Computed values

formula  case  functional  remark  result
reaction Ru(EtCp)(dmpd)* → Ru(cyclo[C(CHCH3)CHCHCHCH])(dmpd)* + H* on Ru(0001) precovered with 10.1 H per nm²  1.59 nm² cell, dmpd: 2,4-dimethylpentadienyl  optB88-vdW//rev-vdW-DF2  the same calculation in rev-vdW-DF2 missed its lab check on clean surfaces' barriers; the search may have missed a lower arrangement of the layer; any barrier to entering the layer is left out  transition-state energy relative to the gas-phase reactant -0.70 eV
amorphous InGaZnO₄  Ga atom (neighbours O at 1.79, 1.83 and 1.88 Å; H at 1.64 Å; nearest metal Ga at 2.94 Å; 1.64 Å from the defect) at an O vacancy holding one H (charge -1; as H on metal; the missing O was bonded to 1 In, 2 Ga and 1 Zn; nearest metals Zn at 1.8 Å, Ga at 2.2 Å, Ga at 2.4 Å, In at 2.5 Å and Ga at 2.9 Å)  r2SCAN  not checked against measurements; a learned potential made the glass; it may ionize in a larger cell; metals trap two of the electrons, and in HSE06 such forms are almost never as stable as charge +1; includes a lasting rearrangement of the glass; without the cell's charged background, about 0.2 eV higher per unit of positive charge; with the core hole its sign may differ  initial-state gallium 1s core-electron binding energy minus its mean value in the film without defects 0.22 eV; initial-state Ga 1s core-level shift (CLS) from the same atom's binding energy in the pristine structure 0.07 eV
isolated He⁰–Hg⁰ atom pair  lowest electronic state found, relative to the separate atoms  scalar-relativistic ωB97M-V  not checked against measurements  interatomic potential at 1.4 Å 5.878 eV; interatomic potential at 1.5 Å 4.243 eV; interatomic potential at 1.6 Å 3.098 eV; interatomic potential at 1.8 Å 1.687 eV; interatomic potential at 2 Å 0.927 eV; interatomic potential at 2.2 Å 0.506 eV
isolated Al⁰–Ag⁰ atom pair  lowest electronic state found  scalar-relativistic r2SCAN  -  relative energy E_rel of the second-lowest vs. the lowest electronic configuration found at 0.35 Å 0.52 eV; relative energy E_rel of the second-lowest vs. the lowest electronic configuration found at 0.4 Å 0.06 eV; relative energy E_rel of the second-lowest vs. the lowest electronic configuration found at 0.45 Å 0.68 eV; relative energy E_rel of the second-lowest vs. the lowest electronic configuration found at 0.5 Å 0.34 eV; relative energy E_rel of the second-lowest vs. the lowest electronic configuration found at 0.7 Å 0.07 eV; relative energy E_rel of the second-lowest vs. the lowest electronic configuration found at 0.8 Å 0.39 eV